DFT results

At the HSE06 level, a random alloy of IrAs1.5Sb1.5 (#204) shows a gaps to the conduction edge at other points (near k = (0.23, 0.21, 0)) of 0.66 eV and a gaps to the conduction edge at other points (P) of 0.73 eV.
According to HSE06, a random alloy of CuInxAl1−xTe2 (x = 0.35) (#122) has a gaps to the conduction edge at other points (zone-boundary point k = (0.5, 0.5, 0)) of 1.96 eV and a gaps to the conduction edge at other points (near k = (0.06, 0, 1)) of 2.06 eV.
According to HSE06, a random alloy of Ba4Nb0.75Ta1.25O9 (P63/m) has a gaps to the conduction edge at other points (Γ) of 5.58 eV.
According to HSE06, a random alloy of HgSe0.238Te0.762 (P3221) has a gaps to the conduction edge at other points (M) of 1.25 eV.
At the HSE06 level, a random alloy of Cu3Sb0.625As0.375S4 (#121) shows a gaps to the conduction edge at other points (zone-boundary point k = (0.5, 0.5, 0.5)) of 0.80 eV.
According to HSE06, a random alloy of HfSe1.125S1.875 (P21/m) has a gaps to the conduction edge at other points (zone-boundary point k = (0.5, 0, 0)) of 1.72 eV and a gaps to the conduction edge at other points (zone-boundary point k = (0.5, 0, −0.5)) of 1.75 eV.
According to HSE06, a random alloy of LaLuxSc1−xO3 (x = 0.5) (#62) has a gaps to the conduction edge at other points (near k = (0.05, 0.04, 0.25)) of 6.01 eV and a gaps to the conduction edge at other points (zone-boundary point k = (0.5, 0, 0.5)) of 6.39 eV.
According to HSE06, a random alloy of (BaxSr1−x)2ZnWO6 (x = 0.75) (#225) has a gaps to the conduction edge at other points (L) of 4.91 eV.
According to HSE06, a random alloy of MgxZn1−xWO4 (x = 0.25) (#13) has a gaps to the conduction edge at other points (near k = (0.26, 0.36, −0.25)) of 4.79 eV and a gaps to the conduction edge at other points (Γ) of 4.93 eV.
According to HSE06, a random alloy of LuxTb1−xVO4 (x = 0.75) (#141) (remark: 4f levels left out) has a gaps to the conduction edge at other points (near k = (0, 0, 0.2)) of 4.64 eV.
According to HSE06, a random alloy of Cu2ZnSi0.25Ge0.75S4 (#31) has a gaps to the conduction edge at other points (near k = (0, 0, 0.4)) of 2.23 eV and a gaps to the conduction edge at other points (near k = (0, 0.5, 0.34)) of 2.34 eV.
At the HSE06 level, a random alloy of HfSe1.875S1.125 (#11) shows a gaps to the conduction edge at other points (zone-boundary point k = (0.5, 0, −0.5)) of 1.43 eV and a gaps to the conduction edge at other points (zone-boundary point k = (0, 0, 0.5)) of 1.52 eV.
According to HSE06, a random alloy of Mo(Se1−xTex)2 (x = 0.1365) (#160) has a gaps to the conduction edge at other points (near k = (0.33, 0.33, 0.25)) of 1.50 eV.
According to HSE06, a random alloy of Ti0.95Zr0.05O2 (Pbca) has a gaps to the conduction edge at other points (near k = (0.32, 0.04, 0)) of 4.06 eV.
At the HSE06 level, a random alloy of Sb2S0.312Se2.688 (#62) shows a gaps to the conduction edge at other points (zone-boundary point k = (0.5, 0, 0)) of 1.70 eV and a gaps to the conduction edge at other points (near k = (0.04, 0.28, 0.01)) of 1.81 eV.
According to HSE06, a random alloy of As2S2.688Se0.312 (#14) has a gaps to the conduction edge at other points (Γ) of 2.65 eV and a gaps to the conduction edge at other points (near k = (0.23, 0.31, −0.28)) of 2.71 eV.
According to HSE06, a random alloy of AlxGa1−xP (x = 0.369) (#216) has a gaps to the conduction edge at other points (near k = (0.85, 0, 0)) of 2.33 eV.
At the HSE06 level, a random alloy of CuxAg1−xGaTe2 (x = 0.9) (#122) shows a gaps to the conduction edge at other points (zone-boundary point k = (0.5, 0.5, 0)) of 1.54 eV and a gaps to the conduction edge at other points (zone-boundary point k = (0, 0, 1)) of 1.75 eV.
According to HSE06, a random alloy of CdxZn1−xGeP2 (x = 0.625) (#122) has a gaps to the conduction edge at other points (zone-boundary point k = (0.5, 0.5, 0)) of 1.93 eV and a gaps to the conduction edge at other points (near k = (0.14, 0, 1)) of 1.98 eV.
At the HSE06 level, a random alloy of YNbxTa1−xO4 (x = 0.25) (#15) shows a gaps to the conduction edge at other points (near k = (0.01, 0.11, 0.35)) of 5.49 eV, a gaps to the conduction edge at other points (near k = (0, 0.85, 0)) of 5.52 eV, a gaps to the conduction edge at other points (near k = (0.77, 0, −0.37)) of 5.53 eV and a gaps to the conduction edge at other points (near k = (0.21, 1, −0.29)) of 5.70 eV.
At the HSE06 level, a random alloy of ZnGexSi1−xP2 (x = 0.625) (#122) shows a gaps to the conduction edge at other points (zone-boundary point k = (0.5, 0.5, 0)) of 2.28 eV.
At the HSE06 level, a random alloy of CuInxAl1−xTe2 (x = 0.75) (#122) shows a gaps to the conduction edge at other points (zone-boundary point k = (0.5, 0.5, 0)) of 1.61 eV.
According to HSE06, a random alloy of MoS1.273Te0.727 (R3m) has a gaps to the conduction edge at other points (near k = (0.18, 0.18, 0)) of 1.53 eV and a gaps to the conduction edge at other points (near k = (0.34, 0.33, 0.5)) of 1.54 eV.
According to HSE06, a random alloy of LiNbxTa1−xO3 (x = 0.625) (#161) has a gaps to the conduction edge at other points (Γ) of 5.12 eV, a gaps to the conduction edge at other points (near k = (0.23, 0.38, 1)) of 5.13 eV, a gaps to the conduction edge at other points (near k = (0.26, 0.27, 0.64)) of 5.17 eV, a gaps to the conduction edge at other points (zone-boundary point k = (0, 0.5, 1)) of 5.20 eV and a gaps to the conduction edge at other points (near k = (0.23, 0.13, 0.13)) of 5.26 eV.